Crystal, Space group, Method, Result
KBiMgI6, P312, r²SCAN+rVV10, minimum Mg–I interatomic distance 2.93 Å; minimum Bi–I interatomic distance 3.08 Å; minimum K–I interatomic distance 3.44 Å
tetragonal Sc₅Pd₂Au, I4/mcm, DFT (r2SCAN), mean atoms-in-molecules (AIM) charge on Sc 1.43 e; mean atoms-in-molecules (AIM) charge on Pd -2.08 e; mean atoms-in-molecules (AIM) charge on Au -2.74 e
C16H13NO7Zn, P-1, r²SCAN+rVV10 shifted to the HSE06 gap, 589 nm refractive index for polarization 26° off the c-axis 1.55; principal refractive index at 589 nm (8° from b) 1.99; refractive index at 589 nm in a direction 42° from the a axis 2.09
tetragonal K₄U₃MoO₁₂, I4/mmm, r²SCAN+U shifted to the HSE06 gap, ordinary-ray index of refraction at a wavelength of 589 nm 2.63; refractive index at 589 nm for light polarized along c 2.36
monoclinic Pb₂VO(AsO₄)₂, P2₁/c, r²SCAN+U, electron effective mass 3.50 m_e
trigonal KLi₂AcAs₂, P3̄m1, r²SCAN+rVV10, "K 3p orbital occupancy per atom 6.0; potassium 3p band centre (filled states only, valence band top at zero) -14.27 eV; Ac 6d orbital occupancy per atom 2.0; Ac 5f orbital occupancy per atom 0.4; actinium 5f band centre (filled states only, valence band top at zero) -1.93 eV; As 4s orbital occupancy per atom 1.6"
triclinic Ca₂MnAl₂Si₄BO₁₆, P1̄, r²SCAN+U, mean atomic volume 11.0 Å³/atom
monoclinic RuTe₈Cl₂, C2/c, r²SCAN+rVV10, "Ru 4d orbital occupancy per atom 7.5; ruthenium 4d band centre (filled states only, valence band top at zero) -2.44 eV; Te 5s orbital occupancy per atom 1.9; tellurium 5s band centre (filled states only, valence band top at zero) -11.53 eV; Te 5p orbital occupancy per atom 3.9; tellurium 5p band centre (filled states only, valence band top at zero) -3.35 eV"
monoclinic BiHg₄Se₂Cl₅, P2₁/c, r²SCAN shifted to the HSE06 gap+SOC, n∞ 2.38; clamped-ion dielectric permittivity ε(∞) 5.64; index of refraction at 589 nm 2.57; optical anisotropy Δn in the long-wavelength limit 0.183; birefringence value (Δn) at λ = 589 nm 0.242; absorption threshold for vertical transitions at α = 1 μm⁻¹ 2.76 eV
orthorhombic KGaH₂, Pnma, r²SCAN shifted to the HSE06 gap, "calculated absorption edge offset above Eg 0.06 eV; absorption threshold for vertical transitions at α = 10 μm⁻¹ 2.39 eV; α at 589 nm (direct transitions only) 0.00 per μm; ideal solar cell efficiency η (thickness L = 0.5 μm, direct absorption) 14.7 %"
orthorhombic Mg₂Pd₃Pt₃, Pmmm, DFT (r2SCAN), calculated band gap 0.00 eV
hexagonal NdAuPb, P6₃/mmc, DFT (r2SCAN), "optical dielectric constant (real part, 633 nm) -2.8; imaginary part of the dielectric constant at a wavelength of 633 nm 18"